First-principles data

We ran PET-MAD-S 1.6 (machine-learned potential) on a 2D form of ZrSnSe₄ (+1.5% biaxial strain in its plane) and found that its strain energy per atom is 4.450 meV/atom and its avg. in-plane σ_2D (tension > 0) is 1.087 N/m.

We ran SevenNet-l3i5 (machine-learned potential) on WGeSi (Cm, monoclinic) (-1.2% uniaxial strain along [100]) and found that its strain energy per atom is 1.793 meV/atom and its uniaxial stress σ (positive in tension) is -3.356 GPa.

When Sn₂GeSi (P4̄m2, tetragonal) (+0.5% uniaxial strain along [110]) is calculated with PBE, the strain energy per atom is 0.102 meV/atom and the uniaxial stress σ (positive in tension) is 0.291 GPa.

We ran PET-MAD-S 1.6+D3(BJ) (machine-learned potential) on WMoSSe3 (P3m1) (-2.25% biaxial strain in the (0001) plane) and found that its strain energy per atom is 15.12 meV/atom and its mean in-plane stress (negative in compression) is -5.607 GPa.

We ran MACE-MPA-0 (machine-learned potential) on Pt2ZnAg (P4/mmm) (-1% biaxial strain in the (001) plane) and found that its strain energy per atom is 1.635 meV/atom and its mean in-plane stress (negative in compression) is -1.706 GPa.

We ran SevenNet-0+D3(BJ) (machine-learned potential) on graphane (CH) (P3̄m1, trigonal) (+1.5% shear strain between [11-20] and [1-100]) and found that its strain energy per atom is 0.652 meV/atom and its tangential stress is 2.367 GPa.

We ran r2SCAN on WMoN₂ (Imm2, orthorhombic) (-0.5% uniaxial strain along [100]) and found that its strain energy per atom is 0.453 meV/atom and its uniaxial stress σ (positive in tension) is -2.650 GPa.

When CdMgTe₂ (P3m1, trigonal) (-1.6% biaxial strain in the (0001) plane) is calculated with PET-MAD-S 1.6 (machine-learned potential), the strain energy per atom is 3.499 meV/atom and the mean in-plane stress (negative in compression) is -0.991 GPa.

We ran WC on a 2D form of B₂PN (-1.5% biaxial strain in its plane) and found that its strain energy per atom is 12.99 meV/atom and its avg. in-plane σ_2D (tension > 0) is -4.004 N/m.

We ran PET-MAD-S 1.6 (machine-learned potential) on In2Ga3AlSb6 (Pmm2) (-1.2% biaxial strain in the (100) plane) and found that its strain energy per atom is 2.669 meV/atom and its mean in-plane stress (negative in compression) is -1.169 GPa.

We ran MACE-MPA-0 (machine-learned potential) on Ti₃NbCo₈ (R3m, rhombohedral) (-3% biaxial strain in the (11-20) plane) and found that its strain energy per atom is 22.37 meV/atom and its mean in-plane stress (negative in compression) is -9.891 GPa.

When Mg₂AsI (R3m, rhombohedral) (+3% biaxial strain in the (0001) plane, other dimensions held) is calculated with PBE+D3(BJ), the strain energy per atom is 14.51 meV/atom and the mean in-plane stress (negative in compression) is 2.355 GPa.

We ran PET-MAD-S 1.6 (machine-learned potential) on Cu₃TaSe₂S₂ (Cmm2, orthorhombic) (+2% biaxial strain in the (001) plane) and found that its strain energy per atom is 4.862 meV/atom and its mean in-plane stress (negative in compression) is 1.738 GPa.

When Bi₂TeSe (P3m1, trigonal) (+2.25% biaxial strain in the (0001) plane) is calculated with revPBE+D3(BJ), the strain energy per atom is 6.547 meV/atom and the mean in-plane stress (negative in compression) is 1.498 GPa.

When 4H-SiC (P63mc) (-0.5% biaxial strain in the (10-10) plane) is calculated with PBE+D3(BJ), the strain energy per atom is 0.880 meV/atom and the mean in-plane stress (negative in compression) is -2.730 GPa.

When a 2D form of InSe (-0.8% uniaxial strain in its plane, at right angles to a shortest lattice vector) is calculated with SevenNet-0 (machine-learned potential), the strain energy per atom is 0.241 meV/atom and the in-plane uniaxial stress (+ tensile, − compressive) is -0.267 N/m.

When wurtzite InAs (P6₃mc, hexagonal) (+2% uniaxial strain along [1-100], other dimensions held) is calculated with PBE, the strain energy per atom is 2.919 meV/atom and the uniaxial stress σ (positive in tension) is 1.599 GPa.

We ran PBE on NaNbO3 (R3m) (+3.6% biaxial strain in the (11-20) plane) and found that its strain energy per atom is 18.98 meV/atom and its mean in-plane stress (negative in compression) is 6.198 GPa.

When CdHgSTe (P3m1, trigonal) (+1.6% biaxial strain in the (0001) plane) is calculated with PBE, the strain energy per atom is 3.349 meV/atom and the mean in-plane stress (negative in compression) is 1.034 GPa.

We ran SevenNet-0 (machine-learned potential) on Al₂InGaO₆ (R3, rhombohedral) (+2% biaxial strain in the (0001) plane, other dimensions held) and found that its strain energy per atom is 11.96 meV/atom and its mean in-plane stress (negative in compression) is 9.198 GPa.

We ran PET-OMat-S (machine-learned potential) on Ba₃Al₂Sn₂ (Immm, orthorhombic) (+2.4% biaxial strain in the (001) plane, other dimensions held) and found that its strain energy per atom is 8.706 meV/atom and its mean in-plane stress (negative in compression) is 1.545 GPa.

We ran r²SCAN+D3(BJ) on Mo₄S₇Se (Cm, monoclinic) (+0.8% biaxial strain in the (100) plane) and found that its strain energy per atom is 1.840 meV/atom and its mean in-plane stress (negative in compression) is 2.192 GPa.

When Cs₄HfZrI₁₂ (R3̄m, rhombohedral) (+2% biaxial strain in the (10-10) plane) is calculated with PBEsol, the strain energy per atom is 2.067 meV/atom and the mean in-plane stress (negative in compression) is 0.365 GPa.

We ran PBE on ZnSnO2 (Pm) (+0.75% biaxial strain in the (001) plane) and found that its strain energy per atom is 0.341 meV/atom and its mean in-plane stress (negative in compression) is 0.575 GPa.

We ran PET-OMAD-S (machine-learned potential) on IrNiSi₂ (Pmn2₁, orthorhombic) (+3% biaxial strain in the (001) plane) and found that its strain energy per atom is 21.01 meV/atom and its mean in-plane stress (negative in compression) is 8.031 GPa.

We ran rVV10 on W₂Se₃Te (P3̄m1, trigonal) (+5.4% shear strain between [1-100] and [11-20]) and found that its strain energy per atom is 13.12 meV/atom and its tangential stress is 3.428 GPa.

We ran PBEsol on rock-salt YN (-0.8% biaxial strain in the (001) plane) and found that its strain energy per atom is 2.605 meV/atom and its mean in-plane stress (negative in compression) is -3.333 GPa.

When LiNbO3-type MgSnO₃ (-1% uniaxial strain along [0001]) is calculated with PET-OMat-S (machine-learned potential), the strain energy per atom is 0.656 meV/atom and the uniaxial stress σ (positive in tension) is -1.891 GPa.

We ran PET-OMat-S (machine-learned potential) on Zn₂GeSiN₄ (Pc, monoclinic) (-0.5% biaxial strain in the (100) plane) and found that its strain energy per atom is 0.676 meV/atom and its mean in-plane stress (negative in compression) is -2.005 GPa.

We ran MACE-MPA-0 (machine-learned potential) on InPb4Te5 (I4/mmm) (-1% uniaxial strain along [100]) and found that its strain energy per atom is 0.424 meV/atom and its uniaxial stress σ (positive in tension) is -0.394 GPa.

When AgF (Pm3̄m, cubic) (-2% biaxial strain in the (001) plane) is calculated with LDA, the strain energy per atom is 4.133 meV/atom and the mean in-plane stress (negative in compression) is -2.730 GPa.

We ran SevenNet-0 (machine-learned potential) on Sr2CuO3 (Immm) (-1.5% uniaxial strain along [010]) and found that its strain energy per atom is 1.434 meV/atom and its uniaxial stress σ (positive in tension) is -2.062 GPa.